Computed values

Within r2SCAN+rVV10 with HSE06 band edges, NaTlO2(10-14) with a Rb2O(100) overlayer is found to have an Ev(film) - Ev(substrate) of 1.23 eV and an Ec(film) - Ec(substrate) of 2.15 eV.
LaCuOSe(102) with a PbZrO3(100) overlayer was studied in r2SCAN+rVV10 with HSE06 band edges, where its Ev(film) - Ev(substrate) equals -0.852 eV and its Ec(film) - Ec(substrate) equals 0.0579 eV.
Within r2SCAN+rVV10 with HSE06 band edges, MgSiN2(010) with a SiGe(110) overlayer, lattice match 2 is found to have an Ev(film) - Ev(substrate) of 2.83 eV and an Ec(film) - Ec(substrate) of -1.75 eV.
WO3(001) with a KPrO2(10-14) overlayer was studied in r2SCAN+rVV10 with HSE06 band edges (remark: 4f levels left out), where its Ev(film) - Ev(substrate) equals 1.07 eV and its Ec(film) - Ec(substrate) equals 4.43 eV.
AgInS2(110) with a Ba2MgWO6(110) overlayer was studied in r2SCAN+rVV10 with HSE06 band edges, where its Ev(film) - Ev(substrate) equals -1.88 eV and its Ec(film) - Ec(substrate) equals 0.959 eV.
Within r2SCAN+rVV10 with HSE06 band edges, YCuS2(101) with a SbI3(01-12) overlayer is found to have an Ev(film) - Ev(substrate) of -0.473 eV and an Ec(film) - Ec(substrate) of -0.935 eV.
Cmce BaSiN2(010) on Ia-3 Gd2O3(110) was studied in r2SCAN+rVV10 with HSE06 band edges (remark: 4f levels left out), where its Ev(film) - Ev(substrate) equals 2.62 eV and its Ec(film) - Ec(substrate) equals 1.36 eV.
ZnO(11-20) with a BaCO3(101) overlayer, lattice match 2 was studied in r2SCAN+rVV10 with HSE06 band edges, where its Ev(film) - Ev(substrate) equals -0.452 eV and its Ec(film) - Ec(substrate) equals 3.29 eV.
Within r2SCAN+rVV10 with HSE06 band edges, CuInSe2(110) with a CsAu(110) overlayer is found to have an Ev(film) - Ev(substrate) of -0.00811 eV and an Ec(film) - Ec(substrate) of 0.320 eV.
Within r2SCAN+rVV10 with HSE06 band edges, Cmce KO(110) on Fd-3m Si(100), fit 2 is found to have an Ev(film) - Ev(substrate) of -1.91 eV and an Ec(film) - Ec(substrate) of 1.21 eV.
CuGaO2(01-12) with a cubic CdS(100) overlayer was studied in r2SCAN+rVV10 with HSE06 band edges, where its Ev(film) - Ev(substrate) equals -0.592 eV and its Ec(film) - Ec(substrate) equals -0.923 eV.
Fm-3m KCl(100) on Fddd Sc2S3(001) was studied in r2SCAN+rVV10 with HSE06 band edges, where its Ev(film) - Ev(substrate) equals -2.32 eV and its Ec(film) - Ec(substrate) equals 2.34 eV.
Within r2SCAN+rVV10 with HSE06 band edges, Ba2ZrO4(001) with a cubic HfO2(111) overlayer is found to have an Ev(film) - Ev(substrate) of -0.617 eV and an Ec(film) - Ec(substrate) of 0.205 eV.
Within r2SCAN+rVV10 with HSE06 band edges, MoSe2(0001) with a BaMgF4(010) overlayer is found to have an Ev(film) - Ev(substrate) of -4.60 eV and an Ec(film) - Ec(substrate) of 3.46 eV.
CdSiAs2(110) with a BeO(10-10) overlayer was studied in r2SCAN+rVV10 with HSE06 band edges, where its Ev(film) - Ev(substrate) equals -3.97 eV and its Ec(film) - Ec(substrate) equals 4.17 eV.
Within r2SCAN+rVV10 with HSE06 band edges, Cmce FeSi2(110) on R-3m GeSb2Te4(0001) is found to have an Ev(film) - Ev(substrate) of -0.254 eV and an Ec(film) - Ec(substrate) of 1.14 eV.